First-principles data

[r2SCAN+U] triclinic Mg4Ti7O13(BO3) in P1: enthalpy of formation = -3.05 eV atom⁻¹
[r2SCAN] rhombohedral NaSc2Ti6Mo2N11 in R-3m: V/N = 10.0 A^3/atom
[r2SCAN] monoclinic Pt2Ge5 in C2/c: shear modulus μ = 55 GPa, tensile modulus = 143 GPa
[r2SCAN] hexagonal Ba3Ca4H12Cl2 in P-6: calculated Eg = 3.58 eV
[r2SCAN+rVV10] orthorhombic RbGa2Al5O2N6 in Cmc21: K0 = 137 GPa
[r2SCAN] rhombohedral Na4MgCl6 in R-3c: shear modulus μ = 7 GPa, tensile modulus = 18 GPa
[HSE06] Li6Bi8O22(O2) in P-1: calculated Eg (direct) = 1.96 eV, calculated electronic band gap Eg with SOC included = 1.95 eV
[RPA, on RPBE's structures] tetragonal NiRuGa2(111) surface in P4/mmm, sites: 2: ΔE_ads of CO at the RPA level = -1.80 eV